Within HISS + one-dimensional multiphonon theory with HSE06 coupling, substitutional phosphorus on the silicon site adjacent to a hydrogen interstitial defect in 4H-CSi (at a hexagonal (h) Si lattice site, total spin moment 1 μB in the +1 charge state and 0 μB in the 0 charge state, a metastable rather than ground state in the +1 charge state) (remark: one charge is never the lowest (negative U); other routes probably dominate; such values missed their lab check badly, and real capture can be far faster) is found to have an electron trapping cross-section at 300 K, direct multiphonon mechanism, trap charge +1 before capture of 2.8e-22 cm².
Within HISS + one-dimensional multiphonon theory with HSE06 coupling, substitutional titanium on the hafnium site in ferroelectric orthorhombic HfO2 (μ_tot(q = +2) = 2 μB, μ_tot(q = +1) = 1 μB) (remark: the same atoms are lower as another defect; such values missed their lab check badly, and real capture can be far faster) is found to have a direct multiphonon-emission cross section for valence-band hole capture at 300 K, q = +1 of 7.7e-17 cm².
A rhodium interstitial defect in β-N4Si3 (space group P6_3/m) (μ_tot(q = -2) = 1 μB, μ_tot(q = -3) = 0 μB) was studied in DD-r2SCAN + one-dimensional multiphonon theory with HSE06 coupling (remark: one charge is never the lowest (negative U); the same atoms are lower as another defect; the repulsion is overstated; such values missed their lab check badly, and real capture can be far faster), where its electron trapping cross-section at 300 K, direct multiphonon mechanism, trap charge -2 before capture equals 7.3e-20 cm².
Substitutional platinum on the gallium site in α-GaN (μ_tot(q = +1) = 2 μB, μ_tot(q = 0) = 3 μB) was studied in r2SCAN + one-dimensional multiphonon theory with HSE06 coupling (remark: other routes probably dominate; such values missed their lab check badly, and real capture can be far faster), where its electron trapping cross-section at 300 K, direct multiphonon mechanism, trap charge +1 before capture equals 4.2e-20 cm².